formula	symmetry	system	theory	remark	result
RbIO₃	R3m	-	r2SCAN meta-GGA	-	E_form -1.01 eV per atom
PrMgGa	P6̄2m	(112̄1) surface plane	r2SCAN meta-GGA	-	surface energy per unit area 1.05 J m-2
TlAlF₄	P4/mmm	-	r2SCAN meta-GGA	-	calculated band gap 4.75 eV
+0.5%-strained HO–Si(NH)–O–Si–F dimer structure	-	-	VASP (PBE, initial state)	-	ΔBE(Si 2p, right atom) 1.09 eV
HoSF	P4/nmm	-	HSE06 hybrid DFT	4f levels left out	calculated minimum vertical gap between the valence and conduction bands 2.12 eV
AcRhZn	Pnma	-	r2SCAN meta-GGA	-	density ρ 9.83 g/cm³; energy above the lowest-energy combination of other phases 6 meV per atom; cohesive energy 4.09 eV per atom; DOS(EF) 0.48 per eV per atom
Ti2SnH3	I4/mmm	-	r2SCAN meta-GGA	-	mean specific surface energy of the Wulff polyhedron 0.94 J m-2; flatness of the equilibrium crystal shape 1.6; elongation of the equilibrium crystal shape 1; sphericity Ψ of the equilibrium particle shape 0.86; nanoparticle formation energy (size 5 nm) -0.361 eV per atom
Th₂Co₂Bi	Pmmn	(001) surface plane, spin-unpolarized	r²SCAN+rVV10	-	surface energy per unit area 0.24 J m-2
HfZr₂	P6/mmm	(213̄0) surface plane	r2SCAN meta-GGA	-	work function 3.80 eV
TlMgCl₃	Pnma	-	r²SCAN+rVV10	-	E_form -1.84 eV per atom
YPt₅Al₂	I4/mmm	-	r2SCAN meta-GGA	-	E_form -1.14 eV per atom
HgV₂O₆	C2/m	-	r²SCAN+rVV10	-	density ρ 6.11 g/cm³; energy above the lowest-energy combination of other phases 6 meV per atom; cohesive energy 5.17 eV per atom
beta-ZnB₄O₇	-	-	r²SCAN+rVV10	-	average volume per atom 7.5 Å³ per atom
KScCl₂F₂	P4/mmm	-	HSE06 hybrid DFT	-	calculated minimum vertical gap between the valence and conduction bands 6.14 eV
Pd₃HgH	Pm3̄m	-	r²SCAN+rVV10	-	average volume per atom 13.2 Å³ per atom
ScGaN2	Pmc21	-	HSE06 hybrid DFT	-	calculated minimum vertical gap between the valence and conduction bands 3.75 eV; density ρ 4.64 g/cm³; energy above the lowest-energy combination of other phases 197 meV per atom
Tl₄SiO₄	I4̄	-	r2SCAN meta-GGA	-	total magnetic moment per atom 0.00 μB per atom
PbBr₄	P1̄	-	r²SCAN+rVV10	-	calculated minimum vertical gap between the valence and conduction bands 1.14 eV
Ba3MgS3Br2	P63/mcm	-	r2SCAN meta-GGA	-	total magnetic moment per atom 0.00 μB per atom
hBN with C on B(0,0) B(0,1) B(1,1) B(1,2) N(0,0) N(0,1) N(1,1) N(1,2) at (+1, +1)% strain	-	-	ΔSCF with r²SCAN (spin-purified singlet)	-	no-phonon line energy 1.816 eV
Er₃Pt₂	I4/mcm	(112) surface plane	r2SCAN meta-GGA	-	surface energy per unit area 1.21 J m-2
LiSnOBr	P2₁/m	-	rev-vdW-DF2	-	total magnetic moment per atom 0.00 μB per atom
Ca₃CrN₃H	P6₃/m	-	r²SCAN+rVV10	-	total magnetic moment per atom 0.00 μB per atom
UO₂(SeO₃)	P2₁/m	-	HSE06 hybrid DFT	-	calculated minimum vertical gap between the valence and conduction bands 4.19 eV